With DFT (r2SCAN), we obtain for CrPdAl2 (space group P4/mmm) a maximum spin moment within an atomic sphere of 3.18 Bohr magnetons. Calculations on intermetallic Sc₂ZrRh (space group #44) with DFT (r2SCAN) yield an elastic shear modulus of 51.5 GPa, a Young modulus of 130 GPa, a Poisson's ratio of 0.26, a D_calc of 5.79 g/cm3, a bulk modulus of 89.1 GPa and a universal anisotropy of 0.15. With DFT (r2SCAN), we obtain for intermetallic ScCoPdIn (space group #216) a ΔEf of -0.57 eV atom⁻¹. Calculations on YZrPt2 (space group P21/m) with DFT (r2SCAN) yield a Drude plasma energy ħΩ_p of 3.46 eV, a √⟨v_F²⟩ of 3.61 ×10⁵ m/s, a bulk resistivity × electron mean free path of 16.5 ×10⁻¹⁶ Ω m², a lowest Drude plasma frequency of 3.20 eV, a highest plasma frequency ωp in any direction of 3.60 eV and a ρλ along the most favorable axis of 15.6 ×10⁻¹⁶ Ω m². With r2SCAN+rVV10, we obtain for K₄SiS₄ (space group #137) an elastic shear modulus of 11.0 GPa, a Young modulus of 28.9 GPa, a Poisson's ratio of 0.31, a D_calc of 2.08 g/cm3, a bulk modulus of 25.7 GPa and a universal anisotropy of 1.1. Calculations on Mg2RhIn2 (space group I41/amd) with DFT (r2SCAN) yield a 4d-projected electron count per Rh site in the occupied bands of 8.8, a rhodium 4d band centre (filled states only, Fermi level at zero) of -2.25 eV, a 5s-projected electron count per In site in the occupied bands of 1.3, an indium 5s band centre (filled states only, Fermi level at zero) of -5.81 eV, a 5p-projected electron count per In site in the occupied bands of 2.5 and an indium 5p band centre (filled states only, Fermi level at zero) of -2.99 eV. Calculations on the rubidium lithium rhenium oxide RbLiRe₂O₈ (space group #12) with r2SCAN + spin-orbit coupling yield a magnitude of the valence-band spin splitting of 0.00 meV, a linear spin-splitting coefficient for holes of 0.00 eV Å, an energy separation of the spin-split conduction bands of 0.00 meV and a linear spin-splitting coefficient of the conduction band of 0.00 eV Å. With DFT (r2SCAN), we obtain for intermetallic W₅Mo₆Al (space group #71) an imaginary part of the interband dielectric function at 0.5 eV of 105, an imaginary part of the interband dielectric function at 0.75 eV of 53, an imaginary part of the interband dielectric function at 1 eV of 47, an imaginary part of the interband dielectric function at 1.25 eV of 38, an imaginary part of the interband dielectric function at 1.5 eV of 34 and an imaginary part of the interband dielectric function at 2 eV of 28. Calculations on intermetallic Na₁₀CaSn₁₂ (space group #217) with DFT (r2SCAN) yield a ⟨V_Bader⟩(Na) of 11.7 Å3, a ⟨V_Bader⟩(Ca) of 15.3 Å3 and a ⟨V_Bader⟩(Sn) of 47.7 Å3. Calculations on intermetallic BaAuSn (space group #44) with DFT (r2SCAN) yield a Re(ε) at 633 nm of 8.9 and an imaginary part of the dielectric constant at a wavelength of 633 nm of 20. Calculations on the zirconium nickel boride ZrNiB₄ (space group #65) with DFT (r2SCAN) yield a Drude plasma energy ħΩ_p of 3.46 eV, a √⟨v_F²⟩ of 3.71 ×10⁵ m/s, a bulk resistivity × electron mean free path of 16.7 ×10⁻¹⁶ Ω m², a lowest Drude plasma frequency of 2.83 eV, a highest plasma frequency ωp in any direction of 4.17 eV and a ρλ along the most favorable axis of 12.2 ×10⁻¹⁶ Ω m². Calculations on Ba₃Nb₆Si₄O₂₆ (space group #189) with DFT (r2SCAN) yield an energy spacing of the two uppermost valence bands of 0.00 eV. With DFT (r2SCAN), we obtain for the barium calcium platinum boride Ba₂CaPt₇B₂ (space group #166) a Vzz(Ba) of -2.95 ×10²¹ V/m², a Ba-site field-gradient asymmetry parameter of 0.00, an abs(CQ) for Ba of 16.8 MHz, a highest nuclear quadrupole resonance frequency of barium of 8.40 MHz, a Vzz(Ca) of 3.80 ×10²¹ V/m² and a Ca-site field-gradient asymmetry parameter of 0.00. With DFT (r2SCAN), we obtain for NpO2(SO4) (space group P21/c) a calculated min. direct gap of 1.11 eV and a calculated electronic band gap Eg with SOC included of 0.75 eV. Calculations on the yttrium copper palladium oxide YCu₃Pd₄O₁₂ (space group #204) with DFT (r2SCAN) yield an atomic volume of 10.5 A^3/atom. With r2SCAN+rVV10, we obtain for KAgPo (space group P4/nmm) a hole effective mass mh* in the (001) plane of 0.39 m_0 and a hole effective mass along c of 4.0 m_0. With DFT (r2SCAN), we obtain for intermetallic Ca₂LaPd₄Ga₂ (space group #12) an imaginary part of the interband dielectric function at 0.5 eV of 96, an imaginary part of the interband dielectric function at 0.75 eV of 49, an imaginary part of the interband dielectric function at 1 eV of 35, an imaginary part of the interband dielectric function at 1.25 eV of 23, an imaginary part of the interband dielectric function at 1.5 eV of 15 and an imaginary part of the interband dielectric function at 2 eV of 8.7. With r2SCAN+rVV10, we obtain for the potassium neodymium yttrium sulfide K₂NdYS₄ (space group #10) a ΔEf of -2.17 eV atom⁻¹. Calculations on 8H-SiC (space group #186) with r2SCAN + spin-orbit coupling yield a magnitude of the valence-band spin splitting of 0.00 meV and an energy separation of the spin-split conduction bands of 0.00 meV. Calculations on the potassium molybdenum bromide K₃Mo₂Br₉ (space group #176) with r2SCAN+U+rVV10 yield a maximum spin moment within an atomic sphere of 2.23 Bohr magnetons and a min E(other magnetic orders) − min E(altermagnetic orders) of -2.1 meV per magnetic atom. With r2SCAN+U, we obtain for the yttrium manganese oxide YMnO₃ (space group #185) a site-averaged Mn spin moment (incl. induced contributions) of 4 Bohr magnetons. Calculations on the sodium nickel manganese sulfide Na₄NiMn₃S₈ (space group #166) with DFT (r2SCAN) yield a mean Bader effective charge QB of Na of 0.85 e, a mean Bader effective charge QB of Ni of 0.89 e, a mean Bader effective charge QB of Mn of 1.37 e and a mean Bader effective charge QB of S of -1.05 e. Calculations on Na7Fe3O8 (space group P-1) with hybrid DFT (HSE06) yield a largest magnitude of the magnetisation integrated over one Fe-centred atomic sphere of 3.71 Bohr magnetons and a largest magnitude of the magnetisation integrated over one O-centred atomic sphere of 0.23 Bohr magnetons. With DFT (r2SCAN), we obtain for intermetallic La₂Ru₅Ga₉ (space group #139) a ⟨V_Bader⟩(La) of 20.0 Å3, a ⟨V_Bader⟩(Ru) of 18.8 Å3 and a ⟨V_Bader⟩(Ga) of 14.6 Å3. With DFT (r2SCAN), we obtain for the lithium calcium platinum oxide LiCa₃PtO₆ (space group #167) a Drude plasma energy ħΩ_p of 1.16 eV, a √⟨v_F²⟩ of 1.31 ×10⁵ m/s, a bulk resistivity × electron mean free path of 52.1 ×10⁻¹⁶ Ω m², a lowest Drude plasma frequency of 1.14 eV, a highest plasma frequency ωp in any direction of 1.21 eV and a ρλ along the most favorable axis of 51.6 ×10⁻¹⁶ Ω m². With r2SCAN+rVV10, we obtain for CeCBr (space group #12) an atomic volume of 23.6 A^3/atom. With r2SCAN+rVV10, we obtain for the barium calcium sulfide Ba₃CaS₄ (space group #123) a Vzz(Ca) of -2.13 ×10²¹ V/m², a Ca-site field-gradient asymmetry parameter of 0.00, an abs(CQ) for Ca of 2.11 MHz and a highest nuclear quadrupole resonance frequency of calcium of 0.451 MHz. Calculations on Hg₂SnS₂Br₂ (space group #14) with r2SCAN+rVV10 yield an effective mass of electrons at an angle of 10° to the normal of the (100) plane of 0.32 m_0, an electron effective mass along b of 1.1 m_0 and an electron mass 10° off the c-axis of 1.6 m_0. Calculations on Ba3LaNb2O9 (space group P-3m1) with DFT (r2SCAN) yield a ΔEf of -3.20 eV atom⁻¹. With DFT (r2SCAN), we obtain for the calcium magnesium silver antimonide CaMgAg₂Sb₂ (space group #6) a DOS(EF) of 0.035 per eV per atom. Calculations on the mercury plutonium vanadium oxide HgPuV₂O₈ (space group #12) with r2SCAN+U yield a 3d-projected electron count per V site in the occupied bands of 2.9, a vanadium 3d band centre (filled states only, valence band top at zero) of -3.59 eV, a 2p-projected electron count per O site in the occupied bands of 4.8 and an oxygen 2p band centre (filled states only, valence band top at zero) of -2.63 eV. Calculations on the lanthanum iron oxide La₃FeO₇ (space group #63) with r2SCAN+U yield a 5d-projected electron count per La site in the occupied bands of 1.1, a lanthanum 5d band centre (filled states only, Fermi level at zero) of -2.19 eV, a 4f-projected electron count per La site in the occupied bands of 0.2, a lanthanum 4f band centre (filled states only, Fermi level at zero) of -1.24 eV, a 3d-projected electron count per Fe site in the occupied bands of 5.6 and an iron 3d band centre (filled states only, Fermi level at zero) of -5.36 eV.